At the HISS level, near-interfacial oxygen vacancy in the Al₂O₃/Si(001) system (3.8 Å into the amorphous Al2O3 from interface 2, the lower (001) face of Si against Al2O3, at a site bonded to 3 Al, Fermi level at the VBM of Si, against O2 molecules) (remark: one site in one model; includes a wider rearrangement of the stack; not converged with the cell's size; not checked against measurements) shows a formation energy (charge +1) of 6.15 eV. According to r2SCAN+rVV10, the reaction H* + H* → H2(g) (recombinative desorption) at the two atoms of one dimer (C-H and C-H) on H-covered diamond(001)-2×1 (1.01 nm² cell) (remark: its electronic state is in doubt; the saddle may be that of another motion) has a zero-point correction to the activation barrier of -0.33 eV. At the ωB97M-V/C-PCM//B3LYP-D4 with no outer waters level, the aqueous half-reaction [Cu(OH)(H2O)5]⁺ + H⁺ + e⁻ ⇌ [Cu(H2O)4]⁺ + 2 H2O (remark: the same calculation in ωB97M-V/SMD missed its lab check) shows a standard reduction potential vs SHE of 1.02 V. At the HSE06-D3//r2SCAN+rVV10 level, H₂S on β-Si₃N₄(0001) with 6.0 Cl and 6.0 NH per nm² (associative (non-dissociative) adsorption at 0.67 nm⁻²) (remark: not checked against measurements) shows an adsorption energy (negative if bound) of -0.20 eV. At the RPBE//rev-vdW-DF2 level, the H-transfer step from adsorbed CH₃CHCH to the W(110) surface, CH₃CHCH* → CH₃CCH* + H* (remark: not checked against measurements) shows a reaction energy (each species adsorbed separately) of -1.35 eV. According to transition-state theory on HSE06-D3(BJ)//r2SCAN+rVV10, the ligand transfer F* + Hacac → acac* + HF, which hands acac to a top Zr atom (originally bonded to 6 F) on β-ZrF₄ (1̄11) surface (1.80 nm² slab cell) (remark: r2SCAN+rVV10 missed its lab check on barriers; a higher saddle may lie on the way; the barrier may be largely the molecule's release from another site; the products lie above the transition state) has a log10 of the rate constant of crossing the barrier in s⁻¹ (from the adsorbed state, 150 °C) of 0.8, a log10 of the rate constant of crossing the barrier in s⁻¹ (from the adsorbed state, 250 °C) of 2.9 and a log10 of the rate constant of crossing the barrier in s⁻¹ (from the adsorbed state, 350 °C) of 4.4. According to CCSD(T)//PBE0-D3(BJ), the gas-phase reaction ZnH(OiPr) → ZnH2 + Me2CO (remark: not checked against measurements) has a reaction enthalpy at 298 K of 106.1 kJ/mol. At the ωB97M-V//ωB97X-D3(BJ) level, the gas-phase ion-pair formation e⁻ + Mo(NtBu)(OH)2 → Mo(OH)2⁻ + NtBu⁺ (rearranged) + e⁻ (remark: not checked against measurements; a ground state's spin is unsure) shows a thermochemical threshold energy at 0 K of 9.91 eV. According to r2SCAN+rVV10, a vacuum-separated HfO₂ (100) slab containing 8 cation planes and constructed from the tetragonal structure (space group P42/nmc) (orientation given for a 3.6 × 3.6 × 5.2 Å bulk cell, each surface carrying 3 adsorbed HF per 37 Å²) (remark: the same calculation in HSE06 missed its lab check; it may have no barrier to the lower form; sensitive to the arrangement of H; only metastable; the k-mesh can miss a band edge) has an ionisation energy (from the bulk band edge, mean of both faces) of 7.82 eV. According to PBEsol ΔSCF on r2SCAN+rVV10 geometries, a C atom (in a molecule with no bond to the surface; bonded to 3 H and N; one of 2 alike) of intact adsorbed HNMe2 on hydroxylated α-quartz SiO₂(0001) (9.7 geminal OH/nm²) (areal coverage of 0.70 per square nanometer) (remark: not checked against measurements) has a core-level C 1s binding-energy shift (relative to C bonded to 3 H and N in gaseous HNMe2) of 0.87 eV. According to rev-vdW-DF2, the elementary step SiHN(CH₃)₂* + * → SiN(CH₃)₂* + H* on NiSi₂(111) with Si termination has a Si-H distance in the transition state (breaking bond) of 1.79 Å, a magnitude of the transition state's imaginary frequency (rigid slab) of 118 cm-1, a net Bader charge on the adsorbate in the transition state of -0.50 e and a zero-point correction to the forward barrier of -0.09 eV. At the ωB97X-D3(BJ) level, the product complex of the gas-phase reaction Al(CH3CH(CH3)O)(CH3)2 + Si(NH2)4 → Al(CH3CH(CH3)O)(CH3)(NH2) + Si(CH3)(NH2)3 (singlet; second reactant: a molecular model of an amino group; surface modeled: silicon nitride) shows a Al-C distance (bond that the reaction breaks) of 3.66 Å, a Al-C Mayer bond order (bond that the reaction breaks) of 0.00, a Si-N distance (bond that the reaction breaks) of 4.59 Å, a Si-N Mayer bond order (bond that the reaction breaks) of 0.00, a Al-N distance (bond that the reaction forms) of 1.81 Å and a Al-N Mayer bond order (bond that the reaction forms) of 1.17. According to harmonic transition-state theory on RPBE//rev-vdW-DF2, the reaction TaNI* → TaI* + N* on N-terminated ε-TaN(10-11) (remark: the saddle has no imaginary mode on a rigid slab) has a log10 of the forward rate constant in s⁻¹ (200 °C) of -3.3, a log10 of the forward rate constant in s⁻¹ (300 °C) of -0.4, a log10 of the forward rate constant in s⁻¹ (400 °C) of 1.6 and a log10 of the backward rate constant in s⁻¹ (300 °C, per site at unit coverages) of 6.7. According to DD-PBE0 on HSE06 geometries, a defect pair of H in an interstitial position and C-site N in 4H-SiC (4H polytype, charge +1, spin 1/2, on the quasi-cubic site of C, about Cs symmetry, nucleus: Si with 4 C at 1.87 to 1.89 Å, 2.46 Å from the atom with the most spin) (remark: this charge is never the stable one) has a net spin on the atom (in its Voronoi cell) of 0.006 electrons. At the scalar-relativistic ωB97M-V level, the isolated neutral Li–Sc diatomic system (lowest state identified, spin-unrestricted SCF) (remark: unlike r2SCAN's) shows a net number of unpaired spins (0.15 Å apart) of 2. According to ωB97M-V//ωB97X-D3(BJ), gaseous Mo(NtBu)(OH) (name: (tert-butylimido)(hydroxo)molybdenum) has a Mo 5s share of the extra electron's orbital in the relaxed anion of 66 %, a Mo 4d share of the extra electron's orbital in the relaxed anion of 30 % and a root-mean-square radius of the extra electron's orbital in the relaxed anion of 2.2 Å. According to rev-vdW-DF2, CHNH₂ adsorbed on the (110) facet of tetragonal-phase MoSi₂ terminated by molybdenum and silicon has a shortest bond from adsorbate C to surface Si of 1.97 Å, a shortest bond from adsorbate N to surface Mo of 2.26 Å, a C-H bond length within the adsorbate of 1.11 Å, a C-N bond length within the adsorbate of 1.49 Å and a N-H bond length within the adsorbate of 1.03 Å. According to optB88-vdW//rev-vdW-DF2, the HCl* + O* → OH* + Cl* step on the Ni/Si-terminated (111) facet of NiSi (remark: not checked against measurements) has a reaction energy (each species adsorbed separately) of -1.37 eV. According to ωB97M-V/SMD//B3LYP-D4 with no outer waters, the conversion of singlet octahedral [CdF(H₂O)₅]⁺ to singlet trigonal bipyramidal [CdF(H₂O)₄]⁺ in aqueous solution (balancing H2O in the liquid state) (remark: not checked against measurements) has a standard Gibbs energy change at 25 °C of 5.7 kJ/mol. According to r2SCAN with HSE06 band edges + a polaron self-interaction correction, Nb on Zn's site in ZnInGaO4 [R3m] (remark: an unsure finite-size correction; such peaks were too low in GaN) has an emission peak if radiative (hole capture at charge +2) of 1.56 eV. According to r2SCAN meta-GGA, a vacancy of O in monoclinic ZrO2 [P21/c] (charge +2, on the O site with 3 Zr at 2.05 to 2.16 Å) has a Bader charge of Zr (one atom 4.6 Å from the defect's centre) of 2.67 e. At the optB88-vdW//rev-vdW-DF2 level, the reaction CHCHO* + O* → CHCO* + OH* on the Mo(111) surface (remark: not checked against measurements) shows a reaction energy (each species adsorbed separately) of 0.32 eV. According to r2SCAN+rVV10, the 180° domain wall on (112̄0) in R3c LiNbO₃ (ferroelectric Y wall, ε11 = ε22 = +3% (3 ∥ polar axis)) (remark: not checked against measurements) has a calculated band gap (of a single domain, on the supercell's k-mesh) of 3.95 eV, a calculated band gap (with the walls, on the supercell's k-mesh) of 3.49 eV, a valence band edge relative to a single domain's of 0.05 eV and a conduction band edge relative to a single domain's of -0.41 eV. According to PBE0-D3(BJ)//ωB97X-D3(BJ), Br⁺ fragment ion production via e⁻ + CH₂Br₂ → CH₂Br + Br⁺ + 2e⁻ in the gas phase has a thermochemical threshold energy at 0 K of 14.47 eV.